First-principles data

NbW2 (space group Cmmm, orthorhombic), (100) slab, 4.8 Å film
functional: DFT-HSE06
work function: 3.9 eV

calcium metastannate, film with its surfaces parallel to the (110) planes, about 12 Å thick (on the ordered crystal's own axes), with Ba for the outermost Ca
functional: HISS
remark: doubtful: the cells may differ in a second way, such as a distortion that only some of them made, so their differences needn't come from the stated change
ionization potential: 6.0 eV

rhombohedral neodymium oxide fluoride (space group R-3m, rhombohedral), (0001) slab, 6.5 Å film
functional: DFT-PBEsol
surface energy: 0.9 J m⁻²

In3Ir2TiZr2 (space group Amm2, orthorhombic)
functional: MACE-MPA-0 (machine-learned potential)
incompressibility: 127 GPa

Ba2MgZn3Ga4 (space group P-4m2)
functional: DFT (LDA)
density of states within about 0.4 eV of the Fermi energy: 0.517 states/eV per atom

cotunnite-type CaH2 (space group Pnma), neutral Ca vacancy, 24-atom cell
functional: DFT-r2SCAN
calculated largest energy gap near the Fermi level: 2.853 eV
calculated energy of the lowest unoccupied state relative to the highest occupied state: 2.853 eV

MoSe5Te3VW2 (space group Pm, monoclinic)
functional: r2SCAN-L
remark: doubtful: it includes the strain energy of another functional's geometry
mixing enthalpy with respect to Pm Mo3VSe5Te3 and Pm W3VSe5Te3: -2.721 meV atom⁻¹

HfTi2VO8, (001) film, about 10 Å thick (on the ordered crystal's own axes)
functional: DFT-HSE06
ionization potential: 7.3 eV

Al3Cu2Sr (space group Cmcm, orthorhombic)
functional: r2SCAN-L
density of states within about 0.4 eV of the Fermi energy: 0.234 states/eV per atom

TaTi (space group P4/mmm, tetragonal)
functional: HISS
density of states within about 0.4 eV of the Fermi energy: 1.305 states/eV per atom

YbPdZn, (001) film, about 8 Å thick, with Y for the outermost Yb
functional: DFT-PBEsol
mean nearest-neighbor separation: 2.657 angstrom
vertical distance between the top and bottom atoms: 6.564 angstrom
nearest-neighbor distance between a substituted site and the rest of the film: 2.769 angstrom

CrPd5P (space group P4/mmm)
functional: DFT-HSE06
density of states within about 0.4 eV of the Fermi energy: 0.314 states/eV per atom
spin polarisation in the vicinity of the Fermi level: 44.58 %
maximum local spin moment: 3.785 μ_B